Computed values

[HSEsol] tin selenide (SnSe), nanosheet, +0.75% biaxial strain in its plane: valence band maximum below the vacuum level = 4.81 eV
[PBE] vanadium pentoxide (V2O5), nanosheet, -0.75% biaxial strain in its plane: valence band maximum below the vacuum level = 8.83 eV
[r²SCAN] VCrCl6, nanosheet, +1% uniaxial strain in its plane, at right angles to a shortest lattice vector, other dimensions held (remark: doubtful: a control may not isolate what it is meant to, or may not be quite as described): valence band maximum below the vacuum level = 6.61 eV
[MS2] Hf3ZrSSe7, nanosheet: valence band maximum below the vacuum level = 5.75 eV